We ran PW6B95-D3(BJ)//ωB97X-D3(BJ) on the pre-reactive complex for gas-phase ligand exchange between InF3 and SiH2Cl2 to form InHF2 and SiHCl2F (singlet) (remark: not checked against measurements) and found that its enthalpy at 298 K with respect to the infinitely separated reactants is -58.4 kJ/mol.

We ran HSE06 on r²SCAN geometries on substitutionally Hf-doped Zn2SnO4 (P4122) (12.5% of Zn sites, 3.1×10²¹ cm⁻³) (periodic array of neutral dopants, site beside 6 O, at the undoped r2SCAN lattice, site symmetry 1, no spin-orbit coupling) (remark: not checked against measurements; another form is close in energy, and other methods may prefer it) and found that its energy of the lowest VBM-derived level in the doped crystal relative to the undoped VBM is -0.219 eV, its spectral weight w of the lowest-lying state split from the VB edge is 9 %, its energy shift upon doping of the second-lowest component of the split valence band maximum is -0.028 eV and its spectral weight of the second-lowest VBM-derived level is 47 %.

When a Zr atom (in Br3Zr; bonded to 3 Br, and to 3 O of the surface) of the adsorbed product of the step O-H* + ZrBr4 → O-ZrBr3* + HBr on hydroxylated monoclinic ZrO2(-111), with 4.5 bridging OH per nm² (coverage 0.75 per nm²) is calculated with HSE06 ΔSCF on r²SCAN+rVV10 geometries (remark: its lab check passed, but had no case like this; its calibration, in a metal, may not carry over; the product may have lower forms; less sure for a transition metal in a compound), the Zr 3d5/2 BE (vs. E_vac of the adsorbate-free surface, one-point calibration to experiment) is 186.48 eV.

We ran RPBE on r²SCAN geometries on a Ge-for-C substitution in tetragonal Ti2CN (space group I41/amd) (an ordered alloy) (remark: not checked against measurements) and found that its solution energy of Ge relative to bulk Ge and diamond is 4.62 eV.

We ran PBEsol on Al-on-Si substitution at the tetragonal-WSi2(110)/3C-SiC(111) coincidence interface, Si-terminated on the SiC side (one solute atom per 0.71 nm², matched at 4:9 surface cells, rotated by 0.2°, SiC strained by -1.7% and -2.5%) (remark: the same calculation in r2SCAN missed its lab check; an idealized interface, with no sites tried inside the SiC; includes a transfer of charge that parted faces wouldn't have) and found that its ΔW_sep per solute atom (Rice-Wang), solute on the SiC fracture surface, negative for embrittlement is -0.13 eV.

When a gain peak (mostly the antisymmetric deformation of CH3 bonded to C; the higher in wavenumber of 2 such) in the infrared difference spectrum (after less before, reacting groups only, field normal to the surface, 20 cm-1 line width) of the step O-H* + GaEt3 → O-GaEt2* + C2H6 on (-111) facet of monoclinic HfO2 hydroxylated to 2.3 terminal and 2.3 bridging OH sites per nm² (1.3 nm² cell) is calculated with r²SCAN+rVV10 (remark: such values missed their lab check in r2SCAN+rVV10; the product may have lower forms), the harmonic frequency is 1490 cm⁻¹.

We ran r²SCAN+rVV10 on P42/nmc tetragonal Hf0.5Zr0.5O2 containing 6.25% yttrium and 3.12% tungsten on the metal sites (stress-free, one quasi-random Zr15Hf14Y2WO64 cell) (remark: not checked against measurements) and found that its mean electronic dielectric constant is 4.93.

When Mo(NH3)I2 on β-Mo2N(001) with both Mo and N atoms in the terminating layer is calculated with optB88-vdW//rev-vdW-DF2 (remark: the same calculation in rev-vdW-DF2 missed its lab check; some starts fell apart, so it may be short-lived), the formation energy referenced to solid Mo and gas-phase HI, NH3 and H2 is -4.45 eV.

We ran HSE06 on a P-for-Se substitution in orthorhombic germanium(II) selenide (with the pure elements as reservoirs) (remark: not checked against measurements) and found that its defect formation energy ΔHD,q (q = 0, EF = EV) is 1.51 eV.

When a Hf–Si defect pair (Hf_{Al}–Si_{Al}) in θ-aluminum(III) oxide (space group C2/m) (charge +1, spin 1/2, on the Al site with 4 O at a mean 1.77 Å and the Al site with 6 O at a mean 1.93 Å, about Cs symmetry, nucleus: Al with 6 O at 1.84 to 2.01 Å, 4.38 Å from the atom with the most spin) is calculated with HSE06 (remark: this charge is never the stable one), the atomic spin population (Voronoi partitioning) is 0.007 electrons, the s-orbital spin population in the atom's PAW sphere is 0.003 electrons, the site-projected net spin of p character (PAW sphere) is 0.003 electrons and the integrated d spin density inside the atomic PAW sphere is 0.001 electrons.

We ran transition-state theory with Eckart tunneling on PBE0-D3(BJ)//ωB97X-D3(BJ) on the vapor-phase conversion of HfF4 and SiH2I2 into HfF3I and SiH2FI by exchange of ligands (remark: not checked against measurements) and found that its log10 rate constant (cm3 molecule-1 s-1, 100 °C, high-P limit) is -19.7, its log10 rate constant (cm3 molecule-1 s-1, 200 °C, high-P limit) is -18.6, its log10 rate constant (cm3 molecule-1 s-1, 300 °C, high-P limit) is -17.9 and its log10 rate constant (cm3 molecule-1 s-1, 400 °C, high-P limit) is -17.4.

We ran r2SCAN on interstitial-type In defect near the boundary of non-crystalline HfO2 on non-crystalline In3GaZn2O8 (5.3 Å into the amorphous HfO2 from interface 1, bonded to 6 O at charge +3, bonded to 1 Hf + 4 O at charge +1) (remark: one site in one model; includes a wider rearrangement of the stack; the defect moves or rebonds away from this site; not converged with the cell's size; its depth differs with its charge; the same calculation in HSE06 missed its lab check) and found that its U_eff (q = +2) is -0.61 eV.

We ran optB88-vdW//rev-vdW-DF2 on the reaction Al(N(CH3)2)2* → Al(N(CH3)2)* + N(CH3)2* on Al/Cu-terminated η2-CuAl(001) (axes b < c < a) (remark: this method puts whole depositions too far uphill) and found that its energy change of the surface reaction, each species adsorbed on its own is 0.42 eV.

We ran r2SCAN on interstitial B at the Σ5 (310)[001] symmetric tilt grain boundary in fluorite NiSi2 (one solute atom per 0.92 nm²) (remark: not checked against measurements; on the faces it's nearly two separate defects; the fracture surfaces are metastable; the cut leaves faces that lie above the crystal's plain ones) and found that its effect of solute on work of separation, per solute atom, Rice-Wang (positive = cohesion-enhancing, negative = embrittling), ground-state solute site on either fracture surface is -0.22 eV and its change in work of separation per unit area (solute at its most stable site on either fracture surface) is -0.04 J/m2.

We ran PBEsol on randomly distributed F_W substitutional defects in cubic wolfram (W) (space group Im-3m) (6.0 per 100 lattice sites) (remark: many defects may have changed form on relaxing) and found that its g(EF), electronic density of states per atom at the Fermi level is 0.48 states/(eV atom).

We ran HSE06 on a W-for-Ga substitution in gallium mononitride (GaN) (charge +1, spin 1, about C3v symmetry, nucleus: Ga with 4 N at 1.93 to 1.99 Å, 3.16 Å from the atom with the most spin, mean of 3 alike) (remark: the isotropic part lacks core polarization) and found that its ⁶⁹Ga principal hyperfine coupling constant (smallest in magnitude) is 61.2 MHz, its intermediate-magnitude principal value of the ⁶⁹Ga hyperfine tensor is 61.8 MHz and its largest-magnitude principal value of the ⁶⁹Ga hyperfine tensor is 69.8 MHz.

We ran PBEsol on r²SCAN geometries on vacancy-assisted Ca migration in trigonal tantalum heminitride (Ta2N) (space group P-31m) (on Ta's site, paired with a vacancy of Ta) (remark: not checked against measurements) and found that its binding energy of the solute–vacancy pair (positive values mean binding) is 0.27 eV.

When Tb-doped, O-deficient tetragonal ZrO2 (P42/nmc) with Tb on 6.25% of cation sites and compensating vacancies on 1.56% of O sites (stress-free, one quasi-random Zr30Tb2O63 cell) is calculated with r2SCAN (remark: the same calculation in r2SCAN+rVV10 missed its lab check), the energy relative to the polar o-phase (Pca2_1) is 4.1 meV per formula unit.

When Ag at the coincidence interface of Ir(111) with Ti-terminated TiN(111) (substituting on the most open Ir site, one solute atom per 1.02 nm², matched at 16:13 surface cells, rotated by 13.9°, TiN strained by 0.8% and 0.8%) is calculated with r2SCAN (remark: not checked against measurements; an idealized interface, with no sites tried inside the TiN), the energy of the segregated solute minus that of the solute on a substitutional site in bulk Ir is -0.23 eV.

We ran r²SCAN ΔSCF on a N–S defect pair (N_{P}–S_{P}) in indium monophosphide (InP) (charge +1, atom: S with 4 In at 2.64 to 2.70 Å, part of the defect) (remark: such values missed their lab check, which had only other elements; one k-point can split like atoms by about 0.3 eV) and found that its S 2p binding energy minus that of sulfur substituting for phosphorus in charge state +1 is -0.07 eV, its initial-state contribution to the S 2p core-level shift relative to substitutional S on the P site in charge state +1 is -0.05 eV and its final-state contribution to the S 2p core-level shift relative to S on the P site in charge state +1 is -0.02 eV.

When the P–vacancy pair (E center) (P_{Ge}–V_{Ge}) in germanium (Ge) (net spin 1 μB at charge 0 and 0 μB at charge -1) is calculated with HISS (remark: the spin is unsure; a lower electronic state was found; other motions may carry the capture; such barriers missed their lab check, and real ones can be far lower), the Eb (Marcus), electron capture, q = 0 is 0.22 eV.

When a Zn atom (bonded to 5 O; to 4 O without the defect; 2.35 Å from the defect) at interstitial H (charge -1; as a hydroxyl; nearest metals Zn at 2.4 Å, Zn at 2.4 Å, Zn at 2.4 Å, Ga at 2.6 Å and In at 2.7 Å) in amorphous oxide with a metal composition of In:Ga:Zn = 1:3:2 is calculated with r2SCAN (remark: not checked against measurements; a learned potential made the glass; metals trap two of the electrons, and in HSE06 such forms are almost never as stable as charge +1; includes a lasting rearrangement of the glass; without the cell's charged background, about 0.2 eV higher per unit of positive charge; with the core hole its sign may differ), the initial-state Zn 1s binding energy relative to the average for zinc in the defect-free film is 0.00 eV and the defect-induced initial-state shift in the Zn 1s binding energy of the same atom is -0.03 eV.

When near-surface N diffusion into the Al-terminated RuAl(100) slab (the most weakly bound atom of an adsorbed layer of 9.8 N atoms/nm² (7 per cell), with the others left on the surface, from its most stable site up to 2.15 Å deep to that 2.15 to 4.3 Å deep) is calculated with BEEF-vdW on rescaled rev-vdW-DF2 geometries (remark: not checked against measurements; the saddle leads to a state with another adatom moved; not the effective barrier, as the route passes a lower minimum that would trap the atom), the saddle-point energy relative to the initial site, ZPE not included is 1.72 eV.

When a surface Ta atom (bonded to H and 5 N; 0.6 Å below the adsorbate-free surface's top heavy atom) beside intact adsorbed SiH(NMe2)3 on bare cubic TaN(100), distorted (coverage 0.65 per nm²) is calculated with PBEsol ΔSCF on r²SCAN+rVV10 geometries (remark: its lab check passed, but had no case like this; the thin slab distorts; the surface is metastable, as it has a lower form; the slab is probably too thin, so it may be 0.4 eV off), the ΔBE(Ta 4f7/2) vs. the substrate peak is -0.22 eV.

We ran rev-vdW-DF2 on Hf(NH)I3* + H* -> Hf(NH)I2* + HI* on Hf/N-terminated HfN (100) (remark: freeing the products takes more than this barrier; a reactant or product has no intact minimum) and found that its dTS(Hf-I), breaking bond is 3.68 Å, its iodine-hydrogen distance in the activated complex (bond being formed) is 1.81 Å, its ν_imag of the transition state (magnitude, slab frozen) is 51 cm⁻¹, its net adsorbate charge at the transition state from Bader analysis is -1.09 e and its zero-point energy contribution to the forward activation barrier is -0.05 eV.

We ran PBEsol on an In-vacancy complex (In_{Ni}–V_{Ni}) in nickel (Ni) (in the lowest form on its migration path) and found that its solute local moment is -0.1 Bohr magnetons and its defect-induced magnetic moment change ΔM is -2.8 Bohr magnetons.

When the gas-phase ligand exchange Rh(C2H4)2(acac) + GeH4 → RhH(C2H4)2 + GeH3OC(CH3)(CHC(CH3)(O)) (acac: acetylacetonate) is calculated with transition-state theory with Eckart tunneling on ωB97M-V//ωB97X-D3(BJ) (remark: not checked against measurements; a far lower saddle may exist), the log10 of the per-collision reaction probability at 100 °C in the high-pressure limit is -22.3, the log10 of the per-collision reaction probability at 200 °C in the high-pressure limit is -18.5, the log10 of the per-collision reaction probability at 300 °C in the high-pressure limit is -15.9 and the log10 of the per-collision reaction probability at 400 °C in the high-pressure limit is -14.1.

When the gas-phase dissociative electron attachment e⁻ + Hf(NiPr2)(OMe)3 → Hf(NiPr2)(OMe)2 + OCH3⁻ is calculated with ωB97M-V//ωB97X-D3(BJ) (remark: not checked against measurements), the 0 K thermochemical threshold energy is 3.69 eV.

We ran ωB97M-V//ωB97X-D3(BJ) on the gas-phase silylation Ni(EtCp)2 + SiH4 → Ni(EtCp)(SiH3) + EtCpH (EtCpH: 1-ethylcyclopentadiene) and found that its Eckart tunneling correction factor for the highest transition state at 100 °C is 3.1, its Eckart tunneling correction factor for the highest transition state at 200 °C is 2, its Eckart tunneling correction factor for the highest transition state at 300 °C is 1.6 and its Eckart tunneling correction factor for the highest transition state at 400 °C is 1.4.

We ran HISS on interstitial H near the orthorhombic HfO2(100)/amorphous SiO2 interface (6.1 Å into the orthorhombic HfO2 from interface 2, bonded to 1 O at charge +1, bonded to 2 Hf at charge -1, Fermi level at the VBM of orthorhombic HfO2, against H2 molecules) (remark: one site in one model; its depth differs with its charge; not checked against measurements) and found that its formation energy (q = +1) is -3.43 eV.

We ran B3LYP-D4/C-PCM on the third intermediate in the aqueous cleavage of the Si-O bond of Si(OSiH3)2(OH)-OH (a cluster model of SiO2) by HF (3 further explicit waters, etchant at 1 mol/L, associative path; at this point: adduct) and found that its Si-O bond distance (bond to the leaving group) is 1.860 Å, its Si–F bond distance (new bond) is 1.720 Å and its entering group–reaction centre–leaving group bond angle is 180 degrees.

When WF6 adsorbed on β-Si3N4(0001) bearing 6.0 Si–H bonds and 6.0 NH groups per nm² (coverage 0.67 per nm², intact) is calculated with r²SCAN+rVV10 (remark: the gap nearly closes, so it's sensitive to the cell and method), the net charge of the adsorbed species by Bader partitioning is -0.06 e and the E_vac(after adsorption) − E_vac(before adsorption) is 0.09 eV.